Computed values

rhombohedral Hg₂Zn₃S₅ (R3m, No. 160) (-2% strain applied along the [11̄00] axis) was studied in HSE06, where its strain averaged over the two transverse directions equals 0.637 %. trigonal Pt₂Al₃ (P3̄m1, No. 164) (-2.4% strain applied along the [0001] axis) was studied in r²SCAN, where its strain averaged over the two transverse directions equals 0.648 %. Within PBEsol, trigonal Co₃Pt₄Cu₅ (P3m1, No. 156) (-0.75% strain applied along the [112̄0] axis) is found to have a strain averaged over the two transverse directions of 0.226 %. Within r²SCAN, NiAs-type aluminium arsenide (-2% strain applied along the [0001] axis) is found to have a strain averaged over the two transverse directions of 0.462 %.